Computed values

- cubic MnAl in No. 221, +0.5% biaxial strain parallel to (110): r²SCAN-L theoretical band gap 0.0 eV
- monoclinic Cs2PdIClBr2 in No. 6: DFT (PBEsol) transverse speed of sound in a polycrystal 1.190 km/s, elastic Debye temperature 114.2 K
- hexagonal ordered Sn2CTe0.5Se0.5 in No. 187, at a pressure of 3 GPa: rMS-RPBEl density of states within about 0.2 eV of the Fermi level 0.384 states/eV per atom
- monoclinic ordered Al1.5Ga0.5Se3 in No. 8, +3% biaxial strain parallel to (001): DFT (PBEsol) theoretical band gap 2.0 eV
- orthorhombic ordered Sc0.25Ga0.5Al0.25N in No. 25: MVS median energy of the optical transitions 7.558 eV
- trigonal CrW3C2N2 in No. 156: DFT (PBEsol) elastic constant C33 861.4 GPa, elastic constant C44 272.1 GPa, Poisson's ratio (Hill average) 0.222, longitudinal speed of sound in a polycrystal 7.265 km/s, transverse speed of sound in a polycrystal 4.343 km/s, elastic Debye temperature 672.5 K
- orthorhombic CsNiO2 in No. 63, AFM, alternating (001) planes: hybrid DFT (HSE06) magnetic moment 0.0 μB per atom
- rhombohedral CaTiH4 in No. 166, cell parameters taken from SrTiH4: HISS elastic constant C33 128.9 GPa, elastic constant C44 55.64 GPa, Poisson's ratio (Hill average) 0.141, longitudinal speed of sound in a polycrystal 6.966 km/s, transverse speed of sound in a polycrystal 4.505 km/s, elastic Debye temperature 672.6 K
- trigonal NbPtSSe3 in No. 156: r²SCAN+D3(BJ) formation energy -0.7 eV per atom
- cubic HfPd7 in No. 225, at a pressure of 6 GPa: DFT (r2SCAN) volume 15 Å³ per atom
- Pt5Cu in P-62m: DFT (PBEsol) reflectance at 589 nm 69.12 %, refractive index at 589 nm 2.256, extinction coefficient at 589 nm 4.315, refractive index at 193 nm 1.543, extinction coefficient at 193 nm 1.273
- orthorhombic Pd4NiCoSn2 in No. 47: DFT-LDA magnetic moment 0.2 μB per atom
- tetragonal CaZrNb2O8 in No. 119, +1.5% [110]/[001] shear strain: DFT (PBEsol) onset of strong absorption (10 per μm) 4.241 eV, reflectance at 589 nm 15.62 %, refractive index at 589 nm 2.307, extinction coefficient at 589 nm 0.000, refractive index at 193 nm 2.426, extinction coefficient at 193 nm 1.378
- orthorhombic Mg2La3YO8 in No. 38: DFT (r2SCAN) volume 13 Å³ per atom
- hexagonal Zr2NiBiP in No. 194: BLYP theoretical band gap 0.0 eV
- hexagonal MoSe2 in No. 187, at a pressure of 1 GPa: SOGGA11 hole mass (harmonic mean over directions) 1.150 m_e; vs expt.: MoSe2 (phase not stated): hole mass 0.75 m_e (monolayer, spin-resolved, heavier of two spin-split valence bands)
- orthorhombic CS2 in No. 64, at a pressure of 0.5 GPa: HSE06+D3 theoretical smallest direct gap 4.015 eV
- rhombohedral CsUF6 in No. 148: DFT (r2SCAN) largest spin moment on one atom 1.102 μB
- orthorhombic CFN in No. 44, at a pressure of 1 GPa: r²SCAN+D3(BJ) (remark: doubtful) volume 14 Å³ per atom
- orthorhombic Mg3LaPr2Ag3 in No. 38: DFT (PBEsol) density of states within about 0.2 eV of the Fermi level 2.307 states/eV per atom, spin polarisation near the Fermi level 63.25 %, largest spin moment on one atom 2.148 μB
- orthorhombic RbCuCaS2 in No. 67: DFT (PBEsol) density 2.999 g/cm³, mean distance to the nearest neighbour 2.488 Å, lattice constant a 7.272 Å, lattice constant b 14.63 Å, lattice constant c 5.270 Å, mean distance from the Ca site to its 4 nearest neighbours 2.732 Å
- monoclinic AlSbSe in No. 8: r²SCAN+rVV10 electron effective mass 0.55 electron masses
- rhombohedral ZrTi6Sn4 in No. 166, -2% biaxial strain parallel to (0001): PET-MAD-S 1.6 (machine-learned potential) energy relative to the unstrained cell 11.87 meV/atom, mean in-plane stress, positive in tension -5.130 GPa
- triclinic ordered PdSi2.5Ge0.5P2 in No. 1, -4.5% [010] uniaxial strain, lateral dimensions fixed: PBEsol0 theoretical smallest direct gap 2.039 eV
- Y5Lu3Sb8 in R-3m: DFT (PBEsol) volume 28 Å³ per atom
- monoclinic InAl5P2Sb4 in No. 8: PET-MAD-S 1.6 (machine-learned potential) volume 27 Å³ per atom
- trigonal Fe7Pd2 in No. 164: DFT (PBEsol) density of states within about 0.2 eV of the Fermi level 0.966 states/eV per atom, spin polarisation near the Fermi level -69.63 %, largest spin moment on one atom 2.776 μB, magnetocrystalline anisotropy (positive for an easy axis) -0.017 meV/atom, magnetocrystalline anisotropy per volume (positive for an easy axis) -0.222 MJ/m³, orbital moment of the most magnetic element 0.052 μB
- orthorhombic In4GaB2P7 in No. 44, +1% biaxial strain parallel to (010): DFT (PBEsol) (remark: doubtful: the gap is so narrow that the bands may be crossed or inverted) theoretical band gap 0.1 eV
- LaNiAs2 in P4/nmm, +2% biaxial strain in the (001) plane: optB88-vdW density of states within about 0.2 eV of the Fermi level 0.676 states/eV per atom
- monoclinic Cd5HgS3Te3 in No. 8, +0.8% biaxial strain parallel to (001): M06-SX theoretical smallest direct gap 1.175 eV
- Ga2Se2S in Cm, on the lattice of Sb2Se2S: rev-vdW-DF2 mean distance to the nearest neighbour 2.486 Å, mean distance from the Ga site to its 6 nearest neighbours 2.836 Å
- cubic PdCd in No. 221, cell parameters taken from PdIn: DFT (r2SCAN) (remark: doubtful) mean Fermi velocity 8.220 10⁵ m/s